DFT-r2SCAN run on monoclinic Sr5Ga4 (C2/m) finished: real part ε1 of the complex permittivity for 633 nm light = -3.1, ε2 at 633 nm = 15
DFT-r2SCAN run on hexagonal Ca2YZn6 (P6/mmm) finished: real part ε1 of the complex permittivity for 633 nm light = -13, ε2 at 633 nm = 8.2
DFT-r2SCAN run on orthorhombic Hf3NbRu4 (Pmmm) finished: real part ε1 of the complex permittivity for 633 nm light = 11, ε2 at 633 nm = 25
DFT-r2SCAN run on β-Pd2As finished: real part ε1 of the complex permittivity for 633 nm light = -6.3, ε2 at 633 nm = 21
DFT-r2SCAN run on Ag2BiSbSe4 (I-4m2) finished: real part ε1 of the complex permittivity for 633 nm light = 8.7, ε2 at 633 nm = 20
DFT-r2SCAN run on tetragonal RhPd4Cu5 (P4/mmm) finished: real part ε1 of the complex permittivity for 633 nm light = -8.2, ε2 at 633 nm = 21
DFT-r2SCAN run on monoclinic La2Mo2Si2C (C2/m) finished: real part ε1 of the complex permittivity for 633 nm light = 7.0, ε2 at 633 nm = 20
DFT-r2SCAN run on TaNb3Se2 (C2/m) finished: real part ε1 of the complex permittivity for 633 nm light = 2.2, ε2 at 633 nm = 21
DFT-r2SCAN run on tetragonal Nb2Ru5SiB2 (P4/mbm) finished: real part ε1 of the complex permittivity for 633 nm light = 20, ε2 at 633 nm = 27
DFT-r2SCAN run on orthorhombic Mg5ZrPd6 (Immm) finished: real part ε1 of the complex permittivity for 633 nm light = -8.6, ε2 at 633 nm = 14
DFT-r2SCAN run on tetragonal SrPdAgGe2 (I-4m2) finished: real part ε1 of the complex permittivity for 633 nm light = -3.0, ε2 at 633 nm = 9.3
DFT-r2SCAN run on rhombohedral NaCu6Se4 (R-3m) finished: real part ε1 of the complex permittivity for 633 nm light = 10, ε2 at 633 nm = 2.8
DFT-r2SCAN run on Sr2Pt3Ga4Ge (P-4m2) finished: real part ε1 of the complex permittivity for 633 nm light = -9.3, ε2 at 633 nm = 19
DFT-r2SCAN run on tetragonal Hf2IrAu (P4/mmm) finished: real part ε1 of the complex permittivity for 633 nm light = -8.2, ε2 at 633 nm = 9.0
DFT-r2SCAN run on tetragonal YRh2Sn (I4/mmm) finished: real part ε1 of the complex permittivity for 633 nm light = -0.94, ε2 at 633 nm = 19
DFT-r2SCAN run on tetragonal YAsS (I4/mmm) finished: real part ε1 of the complex permittivity for 633 nm light = -1.7, ε2 at 633 nm = 3.8
DFT-r2SCAN run on cubic TiCo4Ir (F-43m) finished: real part ε1 of the complex permittivity for 633 nm light = -1.6, ε2 at 633 nm = 26
DFT-r2SCAN run on tetragonal BaY2Ag3 (P4/mmm) finished: real part ε1 of the complex permittivity for 633 nm light = -0.85, ε2 at 633 nm = 4.7
r²SCAN+rVV10 run on orthorhombic K3In2Bi2 (Immm) finished: real part ε1 of the complex permittivity for 633 nm light = 6.4, ε2 at 633 nm = 9.6
DFT-r2SCAN run on Sc4PtAgAu2 (R-3m) finished: real part ε1 of the complex permittivity for 633 nm light = -4.2, ε2 at 633 nm = 7.0
DFT-r2SCAN run on CaMgAg (P-62m) finished: real part ε1 of the complex permittivity for 633 nm light = -13, ε2 at 633 nm = 5.7
DFT-r2SCAN run on orthorhombic La2CuAu (Pmn21) finished: real part ε1 of the complex permittivity for 633 nm light = -8.6, ε2 at 633 nm = 13
DFT-r2SCAN run on tetragonal ZrFe4B2 (P42/mnm) finished: real part ε1 of the complex permittivity for 633 nm light = -2.8, ε2 at 633 nm = 22
DFT-r2SCAN run on cubic Gd2MgTl (Fm-3m) finished: real part ε1 of the complex permittivity for 633 nm light = 2.5, ε2 at 633 nm = 24
DFT-r2SCAN run on tetragonal Hf2ZrZn (P4/mmm) finished: real part ε1 of the complex permittivity for 633 nm light = -1.7, ε2 at 633 nm = 24
DFT-r2SCAN run on tetragonal Sr2RhPd3Ga4 (P-4m2) finished: real part ε1 of the complex permittivity for 633 nm light = -12, ε2 at 633 nm = 15
r²SCAN+rVV10 run on monoclinic La3PSe2 (C2/m) finished: real part ε1 of the complex permittivity for 633 nm light = 2.1, ε2 at 633 nm = 1.4
DFT-r2SCAN run on orthorhombic Mg3WN3 (Cmcm) finished: real part ε1 of the complex permittivity for 633 nm light = 8.7, ε2 at 633 nm = 6.4
DFT-r2SCAN run on monoclinic Zr2PdSb (P21/m) finished: real part ε1 of the complex permittivity for 633 nm light = 4.6, ε2 at 633 nm = 15
DFT-r2SCAN run on tetragonal MgZrAs (P4/nmm) finished: real part ε1 of the complex permittivity for 633 nm light = 6.5, ε2 at 633 nm = 13
DFT-r2SCAN run on orthorhombic IrPt5 (Cmmm) finished: real part ε1 of the complex permittivity for 633 nm light = -25, ε2 at 633 nm = 25
DFT-r2SCAN run on tetragonal La2Pt4SbAs3 (P-4m2) finished: real part ε1 of the complex permittivity for 633 nm light = 3.3, ε2 at 633 nm = 16